First-principles data

Crystal	Space group	Case	Theory	Remark	Surface energy [J/m²]
NaSrAlTiO5	C2	(110) surface	DFT-r2SCAN	-	1.2
lead disulfide	C2/c	(111)-oriented surface	r²SCAN+rVV10	-	0.4
Sc3ZnN	Pm-3m	(110) surface	DFT-r2SCAN	-	1.7
Sc8Hf3TaN12	P63/mmc	(10-11) surface	DFT-r2SCAN	-	3.3
AlCu7	Fm-3m	(111)-oriented surface	DFT-r2SCAN	-	1.5
WRuB4	P-6m2	(20-21) surface	DFT-r2SCAN	-	2.9
Al2Zr6N	Fm-3m	(311)-oriented surface	DFT-r2SCAN	-	1.8
Ga2Mg3Sb2TeSe2	Imm2	(010)-oriented surface	r²SCAN+rVV10	-	0.5
SrBrF3	P-6m2	(11-22)-oriented surface	DFT-r2SCAN	-	0.4
AlWC2	P63/mmc	(10-12)-oriented surface	DFT-r2SCAN	-	1.5
MgPo	P63/mmc	(11-24) surface	r²SCAN+rVV10	perhaps lowered by a distortion	0.5
ordered K0.5Na0.5O	P63/mmc	(10-11)-oriented surface	DFT-r2SCAN	-	0.5
pyrite-type CdSe2	-	(201)-oriented surface	r²SCAN+rVV10	-	0.6
Na5(CN2)2(N3)	I4/mmm	(001) surface	DFT-r2SCAN	-	0.6
Pt2Mo-type Ni2Mo	-	(051)-oriented surface, ISPIN = 1	DFT-r2SCAN	-	2.9
Pt5SbSe3	Pc	(012)-oriented surface	DFT-r2SCAN	-	0.9
hafnium(IV) selenide	R-3m	(0001)-oriented surface	r²SCAN+rVV10	-	0.1
AlNiGe	F-43m	(100)-oriented surface, ISPIN = 1	DFT-r2SCAN	-	1.8
Be2Si2C3	P42/nmc	(001) surface	DFT-r2SCAN	-	1.7
iron diantimonide	Pnnm	(210)-oriented surface, ISPIN = 1	DFT-PBEsol	-	1.2
TlGeTe2	Pbam	(140)-oriented surface	r²SCAN+rVV10	may be polar	0.3
Zn2AsI	Pna21	(013)-oriented surface	r²SCAN+rVV10	-	0.4
ordered InAs0.25P0.75	Pmn21	(110)-oriented surface	r²SCAN+rVV10	-	0.7
CaIn2S4	Fd-3m	(110) surface	DFT-r2SCAN	-	0.4